Simulation summary

Nb2Pt intermetallic (I4/mcm, No. 140) by LDA (remark: doubtful: it includes the strain energy of another functional's geometry) => ΔHf -0.37 eV atom⁻¹
Al1 As2 In3 P2 (Pmm2, No. 25) by r2SCAN => ΔHf -0.44 eV atom⁻¹
barium calcium tantalum selenide (Ba2CaTaSe6) (C2/m, No. 12) by HSE06 => ΔHf -1.52 eV atom⁻¹
lithium zinc aluminum oxide (LiZn2AlO4) (I-42m, No. 121) by rMS-RPBEl => ΔHf -1.92 eV atom⁻¹
calcium iridium silicide (CaIrSi3) (I4mm, No. 107) by SevenNet-0 (machine-learned potential) => ΔHf -0.65 eV atom⁻¹
TaNb2MoP4 (P3m1) by PET-OMAD-S (machine-learned potential) => ΔHf -0.98 eV atom⁻¹
NbVB8 (C2/m) by AM05 (remark: doubtful: it includes the strain energy of another functional's geometry) => ΔHf -0.20 eV atom⁻¹
C1 Sb1 Ti2 (P6_3/mmc, No. 194) by r2SCAN => ΔHf -0.81 eV atom⁻¹
Cd1 Li2 Rb2 Se4 Zn1 (C222, No. 21) by MACE-MPA-0+D3(BJ) (machine-learned potential) => ΔHf -1.09 eV atom⁻¹
Ba2ZnCd3Ge4 (C222) by HSE06 => ΔHf -0.39 eV atom⁻¹
Cd4Zn4S7Se (P3m1) by r2SCAN-L (remark: doubtful: it includes the strain energy of another functional's geometry) => ΔHf -0.81 eV atom⁻¹
Ge1 La4 P1 (P4/mmm, No. 123) by r2SCAN => ΔHf -0.89 eV atom⁻¹
Cu6SnWSe8 (F-43m) by PET-MAD-S 1.6 (machine-learned potential) => ΔHf -0.37 eV atom⁻¹
Ba1 La4 Mg2 O10 Sr1 (I422, No. 97) by r2SCAN+D3(BJ)-ATM => ΔHf -3.34 eV atom⁻¹
radium yttrium molybdenum oxide (Ra2YMoO6) (Fm-3m, No. 225) by GAM => ΔHf -2.33 eV atom⁻¹
cadmium mercury zinc sulfide (CdHg2ZnS4) (Amm2, No. 38) by vdW-DF3-opt2 (remark: doubtful: it includes the strain energy of another functional's geometry) => ΔHf -0.49 eV atom⁻¹